First-principles data

compound; case; functional; remark; non-dissociative adsorption energy (negative if bound) [eV]
amorphous SiO2 with 4.1 OH per nm²; "(cyclopentadienyl)tris(dimethylamido)hafnium adsorbed on a full inhibitor layer of butyltrihydroxysilane (bound by Si(nBu)(OH)3 + H* → SiC4H11O2* + H2O; 2.8 per nm²), 1.45 nm² cell"; r2SCAN+rVV10; "not checked against measurements; one patch of a glass that a learned potential made; the slab has a lower form"; -1.00